DFT results

crystal  symmetry  case  theory  calculated largest energy gap near the Fermi level [eV]  calculated energy separation between the highest filled and lowest empty states [eV]
In5Al3As8  R3m  Si substituting for As (site 3 of 8), 1 in 24  HSE06  0.978  0.000